Calculated properties

When Ni3GaTe2 [P63/mmc] is calculated with r2SCAN, the density is 7.41 g/cm³, the energy above competing phases is -8 meV/atom, the cohesive energy is 3.86 eV/atom and the states at Fermi level is 0.61 per eV per atom.
We ran r2SCAN on vanadium pentoxide [P4/nmm] and found that its density is 3.37 g/cm³ and its cohesive energy is 5.81 eV/atom. When V2O5 (Pmmn) is measured, the cohesive energy is 5.68 eV per atom (atomization enthalpy at 298 K, from measured heats, thermochemical cycle). When V2O5 (rhombic, Pmmn) is measured, the density is 3.357 g/cm³ (291 K).
When Er15Lu48Si [P-6m2] is calculated with PBEsol, the density is 10.32 g/cm³, the energy above competing phases is 20 meV/atom and the states at Fermi level is 1.52 per eV per atom.
When Ga38AsN37 [P3] is calculated with r2SCAN, the density is 6.11 g/cm³, the energy above competing phases is 33 meV/atom and the cohesive energy is 4.40 eV/atom.
When SiSF2 [Amm2] is calculated with r2SCAN+rVV10, the density is 2.33 g/cm³, the energy above competing phases is 34 meV/atom and the cohesive energy is 4.79 eV/atom.
When Fe6B5C [Amm2] is calculated with r2SCAN, the density is 6.86 g/cm³, the cohesive energy is 5.64 eV/atom and the states at Fermi level is 0.49 per eV per atom.
We ran r2SCAN on Sn3Ge3N8 [R-3m] and found that its density is 7.05 g/cm³ and its cohesive energy is 4.20 eV/atom.
We ran r2SCAN+rVV10 on wurtzite magnesium telluride [P63mc] and found that its density is 3.77 g/cm³ and its cohesive energy is 3.19 eV/atom. Experimentally, it has a density of 3.86 g/cm³ (wurtzite, calculated density). Experimentally, MgTe (phase not stated) has a cohesive energy of 132 kcal/mol (four-coordinate structure).
We ran HSE06 on Al15Ti8NbO40 [Pm] (no spin) and found that its density is 3.85 g/cm³.
We ran r2SCAN+U+rVV10 on AgFe(CO3)(SeO3) [R3] and found that its density is 4.98 g/cm³ and its energy above competing phases is 37 meV/atom.
When Zr2NbSi2 [P4/mbm] is calculated with r2SCAN, the density is 6.20 g/cm³, the cohesive energy is 6.34 eV/atom and the states at Fermi level is 0.362 per eV per atom.
When Hf6Sn3C4 [P-6m2] is calculated with r2SCAN, the density is 11.38 g/cm³, the energy above competing phases is 25 meV/atom, the cohesive energy is 6.88 eV/atom and the states at Fermi level is 0.29 per eV per atom.
We ran PBEsol on Sc15Ru8IrPt7Si [Cm] and found that its density is 9.89 g/cm³, its energy above competing phases is 40 meV/atom and its states at Fermi level is 0.24 per eV per atom.
When NiAl6TiO12 [R-3] is calculated with r2SCAN, the density is 4.30 g/cm³, the energy above competing phases is 40 meV/atom and the cohesive energy is 6.31 eV/atom.
We ran r2SCAN on NaSc2Ti4Nb4N11 [P-3m1] and found that its density is 5.99 g/cm³, its energy above competing phases is 2 meV/atom and its cohesive energy is 6.52 eV/atom.
When Sr2IrVO6 [I4/m] is calculated with r2SCAN+U, the density is 7.29 g/cm³.
We ran r2SCAN on NaTiAl2B4 [P63/mmc] and found that its density is 2.98 g/cm³, its cohesive energy is 5.01 eV/atom and its states at Fermi level is 0.359 per eV per atom.
When Ta3Re [Fm-3m] is calculated with r2SCAN, the density is 17.90 g/cm³, the energy above competing phases is 59 meV/atom, the cohesive energy is 8.10 eV/atom and the states at Fermi level is 0.74 per eV per atom.
When α-TeO2 [P41212] is calculated with r2SCAN+rVV10, the density is 6.06 g/cm³, the energy above competing phases is -64 meV/atom and the cohesive energy is 3.85 eV/atom. When it is measured, the density is 5990 kg/m³, or 5.99 g/cm³ (tetragonal 422) and the cohesive energy is 3.57 eV per atom (heats of formation).
We ran r2SCAN on Ba5Ta24O63(BO3) [P1] and found that its density is 7.85 g/cm³, its cohesive energy is 7.23 eV/atom and its states at Fermi level is 0.114 per eV per atom.
We ran r2SCAN+rVV10 on (H3O)CdCl2F [P-3m1] and found that its density is 3.30 g/cm³, its energy above competing phases is 13 meV/atom and its cohesive energy is 3.21 eV/atom.
When platinum monogermanide [P63/mmc] is calculated with r2SCAN, the density is 12.98 g/cm³, the energy above competing phases is 33 meV/atom, the cohesive energy is 5.22 eV/atom and the states at Fermi level is 0.41 per eV per atom.
When PdAu17In36H [Pmm2] (no spin) is calculated with r2SCAN, the density is 9.85 g/cm³, the cohesive energy is 3.04 eV/atom and the states at Fermi level is 0.344 per eV per atom.
We ran r2SCAN+rVV10 on HgCd3Se4 [P-43m] and found that its density is 6.20 g/cm³, its energy above competing phases is 9 meV/atom and its cohesive energy is 2.53 eV/atom.
We ran r2SCAN+rVV10 on NiZrTe2 [P3m1] and found that its density is 7.19 g/cm³ and its cohesive energy is 4.71 eV/atom.
When molybdenum trioxide [P63] is calculated with r2SCAN+U, the density is 3.99 g/cm³ and the energy above competing phases is 8 meV/atom. Experimentally, MoO3 (orthorhombic, Pnma) has a density of 4.69 g/cm³.
When RhIn3 [P42/mnm] is calculated with r2SCAN, the density is 8.37 g/cm³, the energy above competing phases is -47 meV/atom, the cohesive energy is 3.55 eV/atom and the states at Fermi level is 0.19 per eV per atom.
When Ba2Y8Fe13 [P-3m1] is calculated with r2SCAN, the density is 5.33 g/cm³, the energy above competing phases is 113 meV/atom, the cohesive energy is 4.15 eV/atom and the states at Fermi level is 0.85 per eV per atom.
We ran r2SCAN on NiPd2Al2Si [P212121] and found that its density is 7.32 g/cm³, its energy above competing phases is 78 meV/atom, its cohesive energy is 4.82 eV/atom and its states at Fermi level is 0.25 per eV per atom.
When GdSn22SbO48 [Cmm2] is calculated with r2SCAN, the density is 6.91 g/cm³, the energy above competing phases is 18 meV/atom and the cohesive energy is 4.89 eV/atom.
We ran r2SCAN+rVV10 on Bi3SbS6 [Cm] and found that its density is 5.89 g/cm³, its energy above competing phases is 52 meV/atom and its cohesive energy is 3.26 eV/atom.
When GaGeO3 [P-31m] is calculated with r2SCAN, the density is 5.08 g/cm³, the energy above competing phases is 44 meV/atom and the cohesive energy is 4.87 eV/atom.